amorphous In-Ga-Zn-O (In:Ga:Zn = 4:2:3), In atom (neighbours O at 2.18, 2.18, 2.19, 2.19 and 2.20 Å; H at 1.89 Å; nearest metal Ga at 2.97 Å; 1.89 Å from the defect) at an O vacancy holding two H (charge 0; as two H on metals; the missing O was bonded to 3 In; nearest metals In at 1.9 Å, In at 2.2 Å, In at 2.3 Å, Zn at 2.9 Å and Zn at 3.2 Å) by r2SCAN meta-GGA (remark: such values missed their lab check, which had only other elements; a learned potential made the glass; the sign means little, as η is near 1) => C_Q (e²qQ/h) of ¹¹⁵In 76 MHz, EFG asymmetry parameter η 0.89
clean TiN(100) surface, bis(tert-butylimido)bis(dimethylamido)molybdenum adsorbed on a full inhibitor layer of butanal (bound by butanal → C4H7O* + ½ H2; 5.6 per nm²), less one molecule per cell,, in-plane cell area 1.78 nm² by r2SCAN+rVV10 => closest Mo···H contact, Mo of the molecule to H of an inhibitor 3.34 Å, vertical distance of the precursor's Mo above the undisturbed layer's highest heavy atom 2.3 Å, net Bader charge of the adsorbed molecule 0.01 e
surface-bound H atom on the Si-terminated Mo3Si(110) slab, 1.5 H/nm², most stable site by RPBE on rescaled rev-vdW-DF2 geometries (remark: the same calculation in rev-vdW-DF2 missed its lab check on pure metals) => adsorption energy per H atom with respect to H2 gas (negative when exothermic) 0.05 eV
organosilicate glass (SiCOH) with one methyl group to three Si (modelled as Si30C10O55H30), reaction Si-O + H2 → Si-H + H-O of one molecule with one Si-O bond, at one 1.63 Å bond picked for a low product, with the attacked Si bonded to 3 O and 1 C, and the leaving O to 2 Si at an angle of 145° to the bond by r2SCAN+rVV10 (remark: not checked against measurements; the glass is a bond-switching model) => pre-reaction complex (PRC) formation energy from the free gas molecule and the empty glass host -0.05 eV
gaseous SiS2, name: silicon disulfide by binary-encounter-Bethe (BEB) theory on Hartree-Fock orbitals with an ωB97M-V threshold (remark: not checked against measurements) => electron-impact TICS at 12 eV 0.558 Å², electron-impact TICS at 15 eV 2.32 Å², electron-impact TICS at 20 eV 5.00 Å², electron-impact TICS at 30 eV 8.06 Å², electron-impact TICS at 50 eV 10.0 Å², electron-impact TICS at 70 eV 10.0 Å²
aqueous conversion of [Zn(H3SiO4)(OH)(H2O)4] (octahedral, singlet, ligand bound by 1 O, protonated at O ×3) to [Zn(H3SiO4)(OH)(H2O)3] (trigonal bipyramidal, singlet, ligand bound by 1 O, protonated at O ×3), balanced by liquid water; ligand, in any protonation state: silicate by r2SCAN-D4/SMD//B3LYP-D4 with no outer waters (remark: not checked against measurements) => standard Gibbs free energy change at 25 °C 3.3 kJ mol⁻¹
low quartz (silica), vacancy-zirconium pair (VO–ZrSi), charge +2, atom: O with 3 Si at 1.77 to 1.84 Å, 1.8 Å from the defect by PBEsol ΔSCF on r2SCAN geometries (remark: such values missed their lab check; an unsure alignment) => ΔBE(O 1s) vs. defect-free bulk 3.32 eV
aqueous [Ni(HO2)(H2O)5]⁺, octahedral, triplet, ligand bound by 1 O, protonated at O; ligand, in any protonation state: peroxide by B3LYP-D4/C-PCM with no outer waters => highest ν_harm 3828 cm-1
gas-phase reaction Rh(EtCp)(chd) → Rh(EtCp) + chd, chd: 1,3-cyclohexadiene by a collision-limit estimate on ωB97M(2)//PBE0-D3(BJ) (remark: not checked against measurements) => log10(k∞,max/s⁻¹) at 200 °C -20.4, log10(k∞,max/s⁻¹) at 300 °C -13.1, log10(k∞,max/s⁻¹) at 400 °C -8.0
gas-phase protolysis Ir(C2H4)2Cp + CH3OH → Ir(C2H4)2(CH3O) + CpH by PW6B95-D3(BJ)//ωB97X-D3(BJ) (remark: the same calculation in ωB97M-V missed its lab check on activation energies; the saddle lies below the separated products) => activation enthalpy at 298 K relative to the separated reactants on the singlet surface 124.0 kJ mol⁻¹
vacant N site near the interface of Si3N4 on both polar faces of Al0.25Ga0.75N, a-Si3N4/Al0.25Ga0.75N(000-1) N-face, interface 2, 2.3 Å into the a-Si3N4, site bonded to 3 Si by HISS (remark: one site in one model; a metastable level in HSE06; a nearby site is lower; a lower state of another sort isn't counted; the defect moves or rebonds away from this site; not converged with the cell's size; the same calculation in HSE06 missed its lab check) => defect transition level (0/-1) above E_V of Al0.25Ga0.75N 2.59 eV
antiparallel SnSe2/HfSe2 heterobilayer with AbC AcB stacking (SnSe2 on top), anion positions in capital letters, lowest plane first, strained to remove the lattice mismatch by DFT-LDA (remark: not checked against measurements) => VBM energy with the top-side vacuum level set to zero -5.665 eV, CBM vs. vacuum (top surface) -5.368 eV
neutral Kr atom interacting with a neutral Nb atom in vacuum, lowest electronic state found, head-on collision, vs. center-of-mass energy by scalar-relativistic MP2 (remark: not checked against measurements) => internuclear separation at closest approach for E = 1000 eV 0.636 Å, internuclear separation at closest approach for E = 3000 eV 0.458 Å
hydroxylated alpha-phase Al2O3 (0001) with 15.3 × 10¹⁴ bridging OH groups per cm², surface O atom (bonded to H and 2 Al, and to N of the adsorbate; donating 2 H bonds to O; level with the adsorbate-free surface's top heavy atom) beside intact adsorbed NH, adsorbed at an areal density of 0.73/nm² by r2SCAN on r2SCAN+rVV10 geometries (remark: at best metastable, as a reacted form is lower) => initial-state Bader charge of O (no core hole) -1.15 e, net Bader charge of the core-ionized oxygen atom, core-hole charge included -0.78 e
HfSiO4 in the amorphous state, reaction Si-O + H2O → Si-OH + H-O of one molecule with one Si-O bond, single site picked for low TS energy, d(Si–O) = 1.65 Å, attacked Si coordination 4 O, leaving O coordination 1 Si + 2 Hf, angles to the bond at that O = 102°, 127° by PBE0-D3(BJ) on r2SCAN+rVV10 geometries (remark: barely checked against measurements; a learned potential made the glass; other bonds change too; probably about 0.2 eV too low, to judge by coupled cluster on molecules; the search is unsure in glasses with a metal; the highest of 2 saddles; includes the molecule's move from another atom, where it may react more easily; the attacked bond doesn't fully break; a higher saddle may lie on the way) => activation energy relative to the molecule's lowest-energy state next to the bond 0.29 eV
ZrO2:Al (Pca2₁, 6.25% cation-site substitution, 1.56% of O sites vacant for charge balance), (001) film, +1% biaxial strain, one Zr30Al2O63 SQS by GGA-PBEsol (remark: not checked against measurements) => unit-cell parameter a 5.293 Å, b 5.084 Å, cell parameter c 5.029 Å